First-principles data

## Cu4ScMg (F-43m), +2% [111] uniaxial strain, lateral dimensions fixed
DFT-PBEsol results
calculated VBM–CBM gap: 0.00 eV

## NbHfSc2Ge2 (P-4m2)
MVS results
density of states within about 0.2 eV of the Fermi energy: 0.661 states/eV per atom

## HfPdZnSi2 (I-4m2)
r²SCAN-L results
density of states within about 0.2 eV of the Fermi energy: 0.271 states/eV per atom

## CrTiSi3C5 (P3m1), +1% biaxial strain in the (0001) plane, other dimensions held
DFT-PBEsol results
minimum optical phonon frequency ω_min at the Γ point (imaginary modes negative): 85.99 cm⁻¹